Computed values

1. Na2PaBr6 (Pnnm): r²SCAN+rVV10 shear modulus 8 GPa, Young's modulus 21 GPa
2. rhombohedral Sr4RuO6 (R-3c, No. 167), (11-20)-oriented surface, slab: large: the study of adsorption in HSE06+D4 (starting from r²SCAN's structures) adsorption energy of H by HSE06+D4 -0.73 eV
3. rock-salt ScS (Fm-3m), compare: structure: RPBE against the same structure relaxed again energy in RPBE above the lower structure in its try's report 19 meV per atom
4. monoclinic Y2HfTa2Ge4 (P21, No. 4): r2SCAN mean energy of a set of vacancies 2.18 eV
5. rhombohedral ZrTa2Al2C2 (R-3m, No. 166), (0001)-oriented surface, slab: large: the study of adsorption in BEEF-vdW (on RPBE's structures) spread of the adsorption energy of CO over BEEF-vdW's ensemble 0.38 eV
6. rhombohedral Li4ThBi2Te (R-3m, No. 166): r²SCAN+rVV10 bulk modulus 36 GPa
7. rhombohedral Ti2AsSe2 (R-3m, No. 166): r2SCAN net magnetic moment 0.00 μB/atom
8. monoclinic AgHfF7 (P21, No. 4): r²SCAN+rVV10 bulk modulus 40 GPa
9. cubic BaNbF7 (Pa-3, No. 205), (111)-oriented surface: r2SCAN surface energy 0.43 J/m2
10. monoclinic La6RhBi3Se2 (C2/m, No. 12): r2SCAN computed band gap 0.00 eV
11. rhombohedral Na3La4AgTe8 (R3m, No. 160): derived from HSE06, and from the study of doping limits (r²SCAN+rVV10, against HSE06's band edges) span between the two doping limits 0.40 eV
12. rhombohedral In8W7Se14S8 (R3, No. 146): r2SCAN density 6.09 g/cm³, energy above competing phases 20 meV/atom, cohesive energy 4.34 eV/atom
13. hexagonal Rb3Nd3SeS5 (P63, No. 173), (11-20)-oriented surface: r2SCAN surface energy 0.49 J/m2
14. tetragonal LiSr2OsO6 (I4/m, No. 87): r2SCAN formation energy -2.25 eV/atom
15. hexagonal LaB2 (P6/mmm, No. 191): r2SCAN formation energy -0.26 eV/atom
16. monoclinic CaTi3O7 (P21/m, No. 11): HSE06 computed band gap 4.35 eV
17. LiRaBiTe3 (Cmcm): r²SCAN+rVV10 bulk modulus 35 GPa
18. rhombohedral ordered SrTe0.4S0.6 (R-3m, No. 166): HSE06 computed least direct gap 2.91 eV, computed band gap with spin-orbit coupling 1.92 eV
19. triclinic InHf9TaO21 (P-1, No. 2): r2SCAN formation energy -3.56 eV/atom
20. orthorhombic Pt3PbSb2 (Cmcm, No. 63): r2SCAN computed band gap 0.00 eV
21. ScCrO3 (R3c): HSE06 computed least direct gap 4.62 eV, density 4.59 g/cm³, energy above competing phases 40 meV/atom
22. trigonal lead dioxide (P-3m1, No. 164), (0001)-oriented surface: band alignment in G0W0 (on r²SCAN's bands) ionisation energy by G0W0 at the most stable face 8.79 eV, electron affinity by G0W0 7.51 eV
23. orthorhombic MoCoSi (Ama2, No. 40): r2SCAN net magnetic moment 0.00 μB/atom
24. monoclinic Ni5Pt10CuZn3Al (Pm, No. 6), (11-3)-oriented surface: r2SCAN adsorption energy of whole H2O in r2SCAN -0.64 eV